Simulation summary

Calculations on a neutral vacancy on the N sublattice (V_N) (site 4 of 8) in indium aluminum nitride (InAl3N4) (No. 6) (32-atom simulation cell, with respect to the elemental phases) with DFT-PBEsol yield a defect formation energy of 3.4 eV.